Computed values

Sr4AlNbO8 (P21/c), Al on Nb's site by HSE06 hybrid DFT → trap level Et − Ev (0/2-) 1.63 eV, trap depth Ec − Et (0/2-) 2.98 eV